First-principles data

- Ba2GeN2 (Cmce), at 300 K: DFT-r2SCAN median MFP of heat-carrying phonons 10 nm, median group velocity vg of the heat carriers 1.8 km s⁻¹, κ-weighted median phonon relaxation time 5.5 ps
- orthorhombic Ga3LaSrO7 (Cmm2), p-type transport: HSE06 + spin-orbit coupling thermopower S with 1e+18 carriers/cm³ at room temperature 607 μV K⁻¹, thermopower S with 1e+19 carriers/cm³ at room temperature 410 μV K⁻¹, thermopower S with 1e+20 carriers/cm³ at room temperature 224 μV K⁻¹, thermopower S with 1e+21 carriers/cm³ at room temperature 91 μV K⁻¹
- Zn2InTaN4 (Pmn21), at 300 K: DFT-r2SCAN frequency at which the normalised accumulated lattice thermal conductivity for 100 nm crystallites reaches 50% 94 cm^-1, frequency at which the normalised accumulated lattice thermal conductivity for 100 nm crystallites reaches 90% 169 cm^-1
- triclinic VIn2MgO6 (P1): r²SCAN+U r.m.s. amplitude of vibration of magnesium parallel to the a axis at 298 K 0.070 angstrom, root-mean-square displacement of magnesium atoms along b at 298 K 0.072 angstrom, rms displacement of Mg along c at 298 K 0.075 angstrom, r.m.s. amplitude of vibration of indium parallel to the a axis at 298 K 0.063 angstrom, root-mean-square displacement of indium atoms along b at 298 K 0.065 angstrom, rms displacement of In along c at 298 K 0.069 angstrom
- cubic FeNaCs2F6 (Fm-3m): r²SCAN+U pressure coefficient of the highest-frequency mode 7.0 cm-1/GPa, Grüneisen parameter of the highest-frequency mode 0.61, minimum mode Grüneisen parameter γ_min (ω ≥ 50 cm-1) 0.35, B 42 GPa
- tetragonal Bi3Sr7O2 (I4/mmm): r²SCAN+rVV10 (remark: without LO-TO splitting) maximum zone-center phonon frequency (no LO-TO splitting) 280 cm^-1
- tetragonal tetrapalladium sulfide (P-42_1c): DFT-r2SCAN intraband plasma frequency Ωp 2.7 eV, ⟨v_F²⟩^(1/2) 0.29 ×10⁶ m/s, spin-summed Fermi-level DOS 0.48 per eV per atom, electron-phonon coupling strength 0.36, transport electron-phonon coupling constant 0.36, phonon energy at which the cumulative transport electron-phonon coupling reaches half its total 13 meV
- orthorhombic potassium sulfate (Pnma): DFT-r2SCAN r.m.s. amplitude of vibration of potassium parallel to the a axis at 298 K 0.125 angstrom, root-mean-square displacement of potassium atoms along b at 298 K 0.139 angstrom, rms displacement of K along c at 298 K 0.134 angstrom, r.m.s. amplitude of vibration of sulfur parallel to the a axis at 298 K 0.102 angstrom, root-mean-square displacement of sulfur atoms along b at 298 K 0.106 angstrom, rms displacement of S along c at 298 K 0.102 angstrom
- triclinic Ga2Cs4Se5 (P-1): r²SCAN+rVV10 specific heat at constant volume at 298 K 0.249 J g⁻¹ K⁻¹
- orthorhombic PtPdS2 (Pmna): DFT-r2SCAN one-dimensional r.m.s. amplitude of vibration of palladium atoms at 0 K 0.037 angstrom, one-dimensional r.m.s. amplitude of vibration of platinum atoms at 0 K 0.031 angstrom, one-dimensional r.m.s. amplitude of vibration of sulfur atoms at 0 K 0.043 angstrom
- monoclinic ZrMnSe4 (C2/m), evaluated at temperature T = 300 K: r²SCAN+rVV10 (remark: metallic, and in good metals electrons carry most of the heat; the lattice part leaves out scattering by electrons, so may be too high) intragrain lattice thermal conductivity along a for a grain size of 100 nm 1.1 W/m·K, lattice contribution to the thermal conductivity along b within one grain of size 100 nm 5.0 W/m·K, κL ∥ c (within one 100 nm grain) 2.8 W/m·K
- K3(B12H12)Br (R-3m), holes: HSE06 + spin-orbit coupling thermopower S with 1e+18 carriers/cm³ at room temperature 719 μV K⁻¹, thermopower S with 1e+19 carriers/cm³ at room temperature 520 μV K⁻¹, thermopower S with 1e+20 carriers/cm³ at room temperature 323 μV K⁻¹, thermopower S with 1e+21 carriers/cm³ at room temperature 127 μV K⁻¹
- tetragonal ZnCdMg6O8 (P4/mmm): DFT-r2SCAN closest Mg–O contact distance 2.01 angstrom, closest Cd–O contact distance 2.16 angstrom, closest Zn–O contact distance 2.16 angstrom
- alpha-yttrium fluorosulfide, p-type transport: r²SCAN + spin-orbit coupling thermopower S with 1e+18 carriers/cm³ at 900 K 746 μV K⁻¹, thermopower S with 1e+19 carriers/cm³ at 900 K 549 μV K⁻¹, thermopower S with 1e+20 carriers/cm³ at 900 K 354 μV K⁻¹, thermopower S with 1e+21 carriers/cm³ at 900 K 184 μV K⁻¹
- tetragonal CrTmO4 (I4_122): r²SCAN+U (remark: 4f levels left out) energy above the hull (EAH) 0.0 meV atom⁻¹, ρ 6.24 g/cm3, net non-4f magnetic moment 1 μB per formula unit
- SbBO4 (I41/amd): DFT-r2SCAN specific heat at constant volume at 298 K 0.459 J g⁻¹ K⁻¹